First-principles data

Crystal; Case; Method; Remark; Result
zircon-type HfSiO4; substitutional Sn impurity at the Hf site (Sn_Hf), net spin 1 μB at charge -1 and 0 μB at charge -2; HISS; "one charge is never the lowest (negative U); such values missed their lab check"; "Franck–Condon shift d_FC in charge state -1, from the geometry of charge state -2 1.40 eV; Huang–Rhys factor in charge state -1, starting from the geometry of charge state -2 28; 1D effective phonon energy ħΩ, charge -1, -1/-2 CCD 45 meV; Franck–Condon shift d_FC in charge state -2, from the geometry of charge state -1 1.43 eV; Huang–Rhys factor in charge state -2, starting from the geometry of charge state -1 30; 1D effective phonon energy ħΩ, charge -2, -1/-2 CCD 43 meV"
bixbyite Y2O3; Y-site vacancy (V_Y), on the Y site with 6 O neighbours at a mean 2.28 Å, net spin 2 μB at charge +1 and 1 μB at charge 0; DD-r2SCAN; such values missed their lab check; "Franck–Condon shift d_FC in charge state +1, from the geometry of charge state 0 1.23 eV; Huang–Rhys factor in charge state +1, starting from the geometry of charge state 0 32; 1D effective phonon energy ħΩ, charge +1, +1/0 CCD 34 meV; Franck–Condon shift d_FC in charge state 0, from the geometry of charge state +1 1.40 eV; Huang–Rhys factor in charge state 0, starting from the geometry of charge state +1 34; 1D effective phonon energy ħΩ, charge 0, +1/0 CCD 37 meV"